Computed values

HfCp(NMe2)3 adsorbed on bare TiN(111), ending in Ti, coverage 0.68 per nm², intact; vdW-DF2 (remark: partly dissociated, with a bond stretched by over 18%; may include a change of the slab's magnetic state; at best metastable, as a reacted form is lower in r2SCAN+rVV10); shortest Hf-Ti bond length between adsorbate and surface 3.03 Å